| Crystal | Space group | Case | Method | Remark | Result |
|---|---|---|---|---|---|
| beta-Si3N4 | - | Fe_Si, charge -1, spin 5/2, about Cs symmetry, nucleus: Si with 4 N at 1.68 to 1.75 Å, 3.01 Å from the atom with the most spin, mean of 3 alike | DFT-HSE06 | - | net spin on the atom (in its Voronoi cell) 0.014 electrons; net s spin on the atom (in its PAW sphere) 0.001 electrons; net p spin on the atom (in its PAW sphere) 0.004 electrons; net d spin on the atom (in its PAW sphere) 0.006 electrons |
| bare (100)-oriented silicon surface with asymmetric dimers in a primitive (2×2) pattern | - | surface Si atom (bonded to 3 Si, and to Ga of the adsorbate; 0.2 Å below the adsorbate-free surface's top heavy atom) beside reacted GaEt3 (split into C4H10Ga (on Si) and C2H5 (on Si)), coverage 0.85 per nm² | r2SCAN on r2SCAN+rVV10 geometries | other products may be lower | Bader charge of Si (ground state) -0.10 e; Bader charge of Si (with the core hole, counting its charge) -1.28 e |
| gas-phase EI fragmentation pathway Sn(OH)4 + e⁻ → [Sn(OH)3]⁺ + OH + 2e⁻ | - | - | PBE0-D3(BJ)//ωB97X-D3(BJ) | not checked against measurements | thermochemical threshold energy at 0 K 11.66 eV |
| Rh5 cluster on Ag(111) | - | lowest form found, unreacted with the surface | r2SCAN+rVV10 | this method missed its lab check | binding energy per atom against isolated adatoms (positive if bound) 1.28 eV; energy to detach one atom as an isolated adatom 1.66 eV; energy per atom relative to the bulk metal 1.73 eV; binding energy per atom against free atoms (positive if bound) 4.06 eV; energy to split into adsorbed clusters of 3 and 2 atoms 2.07 eV |
| wurtzite AlN | P63mc | interstitial Fe, charge +1, 3 unpaired electrons, no free-carrier scattering, 1e20 defects/cm³, 300 K, relaxation-time approximation | r2SCAN + T-matrix and Boltzmann transport | this method missed its lab check on dopants that give free carriers; the defect's scattering is probably a little low; leaves out scattering by the defect's spin or reorientation | phonon frequency (below which 50% of the heat is carried) 3.1 THz; phonon mean free path (below which 50% of the heat is carried) 540 nm |
| the gas-phase dissociative ionization e⁻ + 4-MeC6H4NH2 → C6H6N⁺ (SMILES Nc1cc[c]cc1) + CH3 + 2 e⁻ | - | parent molecule: 4-methylaniline | CCSD(T)//ωB97X-D3(BJ) | - | thermochemical threshold energy at 0 K 12.11 eV |
| C-intercalated hcp Ru(10-10) / hcp Ru(10-10) junction at 6.9 C atoms per nm² | - | listed from the bottom up, close-packed rows parallel | DFT-r2SCAN | an idealized interface | mean Bader charge of the interlayer's C atoms -0.83 e; shortest C-Ru distance 2.02 Å |
| ZrO2 (Pca2₁) doped with Ce at 6.25% of the cation sublattice | - | (001) film at 0% biaxial strain, one quasi-random Zr30Ce2O64 cell, single domain, axis 1 the long one and 3 along the polarization as counted from fluorite | r2SCAN+rVV10 | not checked against measurements | elastic constant C11 363 GPa; elastic constant C22 381 GPa; elastic constant C33 369 GPa; elastic constant C23 128 GPa; elastic constant C13 112 GPa; elastic constant C12 145 GPa |
| Mo(110), with half a layer of O in threefold hollows (2×1) | - | C atom (bonded to 3 H and C; 2.5 Å above the adsorbate-free surface's top heavy atom; one of 2 alike) of intact adsorbed AlEt3, coverage 0.89 per nm² | RPBE ΔSCF on r2SCAN+rVV10 geometries | its lab check passed, but had no case like this; at best metastable, as a reacted form is lower | core-level C 1s binding energy (from the Fermi level, calibrated to one measured line) 284.29 eV |
| Nb atom inserted into amorphous WN | - | relaxed from the largest voids, mean over sites | RPBE on r2SCAN geometries | the same calculation in r2SCAN missed its lab check; a learned potential made the glass; single hops understate the barrier to diffusion | barrier of the easiest single hop 1.29 eV; solution energy at the easiest hop's saddle (against bulk Nb) 0.62 eV |
| amorphous indium gallium zinc oxide with an atomic ratio of In:Ga:Zn = 4:2:3 | - | In atom (bonded to 6 O at 2.10 to 2.41 Å), defect-free, quenched sample 1 | DFT-r2SCAN | such values missed their lab check, which had only other elements; a learned potential made the glass | quadrupole coupling C_Q of ¹¹⁵In -233 MHz; field-gradient asymmetry η 0.32 |
| cubic Ga12NiLu4 | Im-3m | r2SCAN structure | LAK + Boltzmann transport with a constant mean free path | not checked against measurements | transverse orbital magnetoresistance Δρ/ρ (averaged over three axes, with field times mean free path at 100 T nm) 10 %; transverse orbital magnetoresistance Δρ/ρ (averaged over three axes, with field times mean free path at 1000 T nm) 290 %; longitudinal orbital magnetoresistance Δρ/ρ (averaged over three axes, with field times mean free path at 100 T nm) 6.0 %; longitudinal orbital magnetoresistance Δρ/ρ (averaged over three axes, with field times mean free path at 1000 T nm) 45 % |
| O vacancy in the vicinity of the a-InGaZnO4/a-HfO2 interface | - | 2.0 Å into the amorphous InGaZnO4 from interface 2, total charge +1, reaction: H in the O vacancy → the vacancy + H on a nearby anion | HISS | one path at one site in one model; not checked against measurements | reverse barrier 1.63 eV |
| unsupported (100) nanosheet comprising 6 cationic layers of antipolar Pbca-HfO2 | - | indexed on a 10.0 × 5.2 × 5.0 Å cell, with 2 × (O replaced by 2 F) on each face per 26 Å² cell | one-shot HSE06 on r2SCAN+rVV10 orbitals and geometries | not checked against measurements; the k-mesh can miss a band edge | electron affinity (from the bulk band edge, mean of both faces) 2.47 eV |
| bare C54-TiSi2(001) | - | surface Ti atom (bonded to 8 Si, and to N of the adsorbate; level with the adsorbate-free surface's top heavy atom) beside intact adsorbed NH3, coverage 0.64 per nm² | PBEsol ΔSCF on r2SCAN+rVV10 geometries | its lab check passed, but had no case like this; the thin slab distorts; the surface is metastable, as it has a lower form | core-level Ti 2p3/2 binding-energy shift (relative to the substrate's own line) 0.60 eV |
| TiN(001)/m-HfO2(010)/TiN(001) stack with 3.7 excess O nm⁻² and an interstitial H | - | 2.7 Å inside the electrode from interface 1, 9.4×10¹³ per cm² | DFT-r2SCAN | one site in one model | length of the H atom's shortest bond, to N 1.04 Å; Bader charge of the H atom 0.18 e |
| tantalum incorporated substitutionally at one site in the highest atomic plane of the stepped rhodium (211) surface | - | - | r2SCAN+rVV10 on rescaled rev-vdW-DF2 geometries | the same calculation in rev-vdW-DF2 missed its lab check on pure metals; the slab may have a lower magnetic state | substitution energy (Ta taken from solid Ta, Rh returned to solid Rh) -1.48 eV; segregation energy (from the like site 4.5 Å deep, negative if this site is favored) 0.47 eV |
| a-TiO2 with a surface OH coverage of 4.1 per nm² | - | reaction MoOF4 → MoOF3* + F*, 1.46 nm² cell | ωB97M-V//r2SCAN+rVV10 | not checked against measurements; one patch of a glass that a learned potential made | reaction energy (from the separated reactants to the adsorbed products) -1.36 eV |
| SiH3Cl on an initially clean (110) surface of NiAl | - | coverage 1.08 per nm², reacted: split into SiH3 (on Ni) and Cl (on Al and Ni), 1 Si-Cl bond opened | r2SCAN+rVV10 | this method missed its lab check; other products may be lower | reactive adsorption energy from the gas (negative if exothermic) -1.44 eV |
| amorphous SiO2 surface with 4.1 OH nm⁻² | - | etch step (*O)SiF3 + HF(g) → *OH + SiF4(g) (HF breaking the last Si-O back bond; once the site has reacted with 2 HF), at a site where one Si atom starts bonded to F at 1.57, F at 1.57, F at 1.57, O at 1.59 Å, 1.45 nm² cell | transition-state theory on r2SCAN+rVV10 | this method missed its lab check on barriers; one patch of a glass that a learned potential made; one site of one small amorphous model; the surface is metastable, as it has a lower form | log10 of the rate of crossing the barrier in s⁻¹ (from the gas at 1 Torr, per free site, 250 °C) -3.0; log10 of the rate of crossing the barrier in s⁻¹ (from the gas at 1 Torr, per free site, 600 °C) -0.9; log10 of the rate constant of crossing the barrier in s⁻¹ (from the adsorbed state, 25 °C) -9.8; log10 of the rate constant of crossing the barrier in s⁻¹ (from the adsorbed state, 250 °C) -0.3; log10 of the rate constant of crossing the barrier in s⁻¹ (from the adsorbed state, 600 °C) 4.8 |
| wurtzite AlN doped with Sc (25% of all cation sites), with the dopants restricted to alternating c-planes | - | stress-free, Al36Sc12N48 cell | r2SCAN+rVV10 | - | static permittivity perpendicular to c (at fixed strain) 9.17; static permittivity along c (at fixed strain) 10.96 |
| an adlayer of CH3C on Ni/Si-terminated NiSi(111) | - | 1.16 nm² cell | rev-vdW-DF2 | not checked against measurements; the surface itself rearranges | mean formation energy per adsorbate (6.9 per nm², against CH4(g) and H2(g)) 1.84 eV; mean formation energy per adsorbate (8.6 per nm², against CH4(g) and H2(g)) 2.05 eV; mean formation energy per adsorbate (9.5 per nm², against CH4(g) and H2(g)) 2.17 eV; mean formation energy per adsorbate (10.4 per nm², against CH4(g) and H2(g)) 2.31 eV |
| cubic AlMo3 | Pm-3n | Ru_Mo | DFT-PBEsol | not checked against measurements | formation energy relative to that of Ru's most stable site (extreme Mo-rich limit, where a native defect costs no energy) 0.36 eV; formation energy relative to that of Ru's most stable site (extreme Al-rich limit, where a native defect costs no energy) 0.00 eV; formation energy relative to that of Ru's most stable site (chemical potentials midway between their two extremes) 0.00 eV |
| wurtzite Al0.75Sc0.25N with Si on 6.25% of the cation sites and compensating vacancies on 2.08% of the cation sites | - | stress-free, one quasi-random Al32Sc12Si3N48 cell, uniform polarization reversal through the layered hexagonal structure | r2SCAN+rVV10 | this method missed its lab check; real films switch at far lower fields | intrinsic coercive field from the path's steepest slope (forward) 19.1 MV/cm; intrinsic coercive field from the path's steepest slope (backward) 20.5 MV/cm |